Calculated properties

When a sheet of Al4Te2SeS is calculated with r2SCAN (remark: doubtful), the electron affinity is 3.65 eV.

When the (010) face of Zn₂SSe (space group Pmc2₁, #26) (6.8 Å slab) is calculated with HSE06@PBE, the electron affinity is 3.58 eV.

We ran LDA on a sheet of SnSSe (space group P3m1) (1 layer) (remark: doubtful) and found that its electron affinity is 5.58 eV.

When a sheet of HgGeBr5Cl is calculated with LDA (remark: doubtful), the electron affinity is 5.63 eV.

We ran PBE on the (010) face of α-lead fluoride (space group Pnma, #62) (3.9 Å slab) and found that its electron affinity is 1.93 eV.

When the (110) face of CaGeN₂ (space group I-42d, #122) (3.8 Å slab) is calculated with PBE+D3(BJ), the electron affinity is 2.64 eV.

When an ultrathin sheet of In₂SeS (space group R3m, #160) (2 layers thick) is calculated with PBE+D3(BJ) (remark: doubtful), the electron affinity is 4.84 eV.

We ran PBE on the (010) face of GeSiN₂O (space group Cm, #8) (7.5 Å slab) and found that its electron affinity is 5.03 eV.

We ran LDA on a sheet of MnBiSbTe4 (space group R3m) (2 layers) (remark: doubtful) and found that its electron affinity is 4.19 eV.

We ran LDA on an ultrathin sheet of r-boron nitride (2 layers thick) (remark: doubtful) and found that its electron affinity is 1.81 eV. When BN (cubic, F-43m) is measured, the electron affinity is -0.3 eV.

When an ultrathin sheet of CdP₂SnS₆ (space group R-3, #148) (1 monolayer) is calculated with r2SCAN, the electron affinity is 3.70 eV.

When a (11-20)-oriented film of cadmium zinc sulfide CdZnS₂ (thickness t ≈ 8 Å (ordered-cell indices)) is calculated with HSE06@PBE, the electron affinity is 3.66 eV.

We ran PBEsol on the (10-11) surface of TiO2 (space group P3121) (3.9 Å film) and found that its electron affinity is 4.88 eV. In experiments on TiO2 (phase not stated), the electron affinity is 4.1 eV.

We ran r2SCAN on the (010) surface of SnS (space group Pnma) (8.0 Å film) and found that its electron affinity is 3.95 eV. As measured, SnS (Pnma) has an electron affinity of 3.65 eV (single crystal, 300 K, XPS and IPES).

When the (100) surface of In5AsSb4 (space group I-4m2) (9.3 Å film) is calculated with PBE, the electron affinity is 4.02 eV.

When a sheet of 3R-WS2 (space group R3m) (2 layers) is calculated with PBE (remark: doubtful), the electron affinity is 3.84 eV.